{"compound": "hexagonal V5Ni", "space_group": "P63/mmc, #194", "method": "OFR2", "density of states N(E) averaged over approximately E_F ± 0.4 eV [states/eV per atom]": 1.187}
{"compound": "trigonal Ba5V5O14", "space_group": "P-3m1, #164", "system": "+1.5% biaxial strain in the (0001) plane", "method": "r2SCAN", "density of states N(E) averaged over approximately E_F ± 0.4 eV [states/eV per atom]": 0.269, "spin polarization around the Fermi energy [%]": 96.27, "largest local magnetic moment (spin contribution) [μ_B]": 2.041}
{"compound": "CoN2", "space_group": "P21/c", "system": "on the lattice of IrN2", "method": "r2SCAN", "density of states N(E) averaged over approximately E_F ± 0.4 eV [states/eV per atom]": 0.302, "spin polarization around the Fermi energy [%]": -51.69, "largest local magnetic moment (spin contribution) [μ_B]": 1.535}
{"compound": "Hf4AlC3", "space_group": "P63/mmc", "method": "LDA (VWN)", "density of states N(E) averaged over approximately E_F ± 0.4 eV [states/eV per atom]": 0.232}